First-principles data

Within r²SCAN, an In atom (bonded to 6 O; 3.77 Å from the defect) at an O vacancy (charge +2; the missing O was bonded to 2 In and 1 Ga; nearest metals Ga at 2.0 Å, In at 2.3 Å, In at 2.5 Å, Ga at 2.7 Å and In at 3.0 Å) in amorphous In-Ga mixed oxide with a molar In-to-Ga ratio of 2:1 (remark: such values missed their lab check, which had only other elements; a learned potential made the glass) is found to have a C_Q(¹¹⁵In) of 280 MHz and a quadrupolar asymmetry of 0.23. adsorption structure of WOCl4 on bare, non-hydroxylated m-ZrO2(-111) (not dissociated, surface concentration 0.75E14 cm-2) was studied in r²SCAN+rVV10 (remark: partly dissociated, with a bond stretched by over 18%), where its min. d(Cl–Zr), adsorbate Cl to surface Zr equals 2.59 Å, its min. d(W–O), adsorbate W to surface O equals 1.85 Å, its largest W-Cl bond length change upon adsorption equals 0.412 Å and its largest W-O bond length change upon adsorption equals 0.018 Å. An ordered alloy formed by replacing 1 out of every 16 Ru atoms with Ti in Ru (ruthenium metal) (space group P6_3/mmc) (neutral Ru15Ti supercell, space group P-6m2, uniaxial tension along [0001], all other stress components relaxed) was studied in RPBE (remark: not checked against measurements; earlier instabilities weren't tested; the pure host has one before its peak), where its ideal tensile strength (ITS, first local maximum in true stress) equals 32.7 GPa, its engineering tensile strain at peak stress equals 12.5 % and its change in ideal tensile strength relative to the pure host equals -18.0 %. Within LDA, RP-phase Ba4Ti3O10 ((001) film, in-plane biaxial strain of +2%, space group No. 42 (Fmm2), axes of the ideal parent RP cell, a ≤ b) (remark: the same calculation in PBEsol on the r2SCAN+rVV10 structure missed its lab check) is found to have an aa component of the electronic dielectric tensor of 5.44, an ε∞ along b of 5.44 and an optical dielectric constant along the c axis of 5.64. Within HSE, the calcium–copper complex (Ca_Al–Cu_i) in alpha-aluminium oxide (charge +2, spin 1, about C1 symmetry, nucleus: Al with 6 O at 1.80 to 1.99 Å and 1 Cu at 2.27 Å, 2.27 Å from the atom with the most spin) (remark: the isotropic part lacks core polarization) is found to have an aluminum-27 A-tensor principal value closest to zero of -4.60 MHz, an intermediate-magnitude principal component of A(²⁷Al) of -6.48 MHz and a ²⁷Al principal hyperfine constant Aii (largest in magnitude) of -6.56 MHz. Within r²SCAN, Pd migration by the vacancy mechanism in TaB2 (space group P6/mmm) (on Ta's site, paired with a vacancy of Ta) is found to have a QTAIM (Bader) net atomic charge of Pd at the saddle point of -0.27 e, a m_Pd at the TS of 0 μB, a relaxation volume ΔV_rel at the transition state of 5.4 Å^3, a minimum Pd-B distance at the transition state of 2.13 Å and a minimum Pd-Ta distance at the transition state of 2.66 Å. the cleavage of NH* to H* + N* on Rh(211) predosed to a coverage of 9.4 NH/nm² (in-plane cell area 1.07 nm²) was studied in rev-vdW-DF2 (remark: this method missed its lab check on clean surfaces' barriers), where its forward barrier Ea,fwd, referenced to the adsorbed reactant equals 0.78 eV and its transition-state energy relative to that on the clean surface, both referenced to the gas phase equals 1.06 eV. Within r²SCAN on r²SCAN+rVV10 geometries, a Cl atom (in Cl3Si; bonded to Si; one of 2 alike) of the adsorbed product of the step Si2Cl6 → SiCl3* + SiCl3* (SiCl3 = trichlorosilyl) on bare (100) face of TiN (surface coverage 0.86 nm⁻²) (remark: the product may have lower forms; a charge-transfer final state, so the main line may lie higher) is found to have a Bader charge on Cl in the core-hole state, including the charge of the hole of -0.05 e and a core-hole-induced increase in the adsorbate's Bader electron count (overestimates CT) of 0.57. The recoil ejection of N from the surface of surface obtained by adding 6.1 N atoms per nm² to bare Cu(111) (6.124 eV primary knock-on atom N, 0.16 Å deeper than the outermost atom, 4 N–Cu bonds to the slab, directed along the normal toward vacuum, 0.66 nm² cell, 0 K, one simulation) was studied in r²SCAN molecular dynamics, where its magnetization integrated over the atomic spheres of the N at 86.74 fs equals 1.89 μB and its magnetization integrated over the atomic spheres of the N at 109.2 fs equals 1.92 μB. N on O's site next to interstitial Na in α-quartz SiO2 (space group P3221) (charge -1, spin 1/2, about C1 symmetry, nucleus: O with 2 Si at 1.59 to 1.71 Å, 1.71 Å from the atom with the most spin) was studied in DD-PBE0 on HSE06 geometries (remark: this charge is never the stable one), where its isotropic hyperfine interaction with the oxygen-17 nucleus equals -139 MHz, its A_dip(¹⁷O) (A∥ = A_iso + 2A_dip) equals -18.6 MHz, its eQV_zz/h at the ¹⁷O nucleus equals -4.64 MHz and its local spin population from Voronoi analysis equals 0.140 electrons. Within LAK on r²SCAN geometries, an O atom (bonded to 4 In; 3.43 Å from the defect) at an O vacancy (charge +2; the missing O was bonded to 3 In; nearest metals In at 1.8 Å, In at 2.4 Å, In at 2.5 Å, In at 3.2 Å and In at 3.3 Å) in amorphous In-Ga-Zn-O (In:Ga:Zn = 10:1:1) (remark: such values missed their lab check; a learned potential made the glass) is found to have a ¹⁷O quadrupolar coupling constant C_Q of -1.91 MHz. wurtzite GaN doped with 8.33% In on the cation sites ((0001) layer biaxially strained by -3%, one Ga44In4N48 quasirandom cell, no configurational averaging) was studied in r²SCAN+rVV10, where its mean biaxial stress (tension positive) equals -14.4 GPa. The carbon–magnesium complex (C_O–Mg_Ga) in beta-gallia (charge 0, spin 1/2, on the O site with 3 Ga at a mean 1.91 Å and the Ga site with 6 O at a mean 2.00 Å, about C1 symmetry, nucleus: Mg with 5 O at 1.98 to 2.10 Å, part of the defect, 2.74 Å from the atom with the most spin) was studied in HSE (remark: the isotropic part lacks core polarization), where its principal value of A(²⁵Mg) with the lowest magnitude equals -2.81 MHz, its ²⁵Mg A-tensor eigenvalue ranked second by absolute value equals -2.82 MHz and its magnesium-25 hyperfine interaction along the principal axis of strongest coupling equals -4.89 MHz. Al(CH3CH(CH2)CH3)3 adsorbed on Al-terminated θ-CuAl2(001) precovered with 2.7 (Cp) per nm² (in-plane cell area 1.83 nm²) was studied in rev-vdW-DF2 (remark: this method missed its lab check on clean surfaces), where its adsorption energy (negative values indicate binding) equals -1.21 eV. the aqueous reaction S(O)2(OH)(OOH) + H16OSi10 (SMILES O[Si]12[SiH2][SiH]3[SiH2][SiH]([SiH2][SiH]([SiH2]3)[SiH2]1)[SiH2]2) → H2SO4 + H16O2Si10 (SMILES O[Si]12O[SiH2][SiH]3[SiH2][SiH]([SiH2][SiH]([SiH2]3)[SiH2]1)[SiH2]2) (undissociated solutes at 1 mol L⁻¹ in pure water, no explicit solvent molecules) was studied in ωB97M-V/SMD//B3LYP-D4 (remark: checked against only a few measurements), where its change in Gibbs energy on reaction at 25 °C equals -521.4 kJ mol⁻¹ and its electronic energy of reaction equals -525.4 kJ mol⁻¹. Within r²SCAN, substitutional V on the Si site at the Si-core 90° Shockley partial in the basal plane of SiC (silicon carbide) (space group P6_3mc) (4H polytype, Burgers vector 1/3⟨1-100⟩, line along ⟨11-20⟩, glide plane (0001), core structure: glide set, with the single-period reconstruction, one defect per 12.3 Å of line) (remark: this method missed its lab check in Si) is found to have a dislocation binding energy for a Fermi level 0.51 eV above the valence band maximum, positive if attractive of 0.84 eV and a dislocation binding energy for a Fermi level 2.07 eV above the valence band maximum, positive if attractive of 1.04 eV.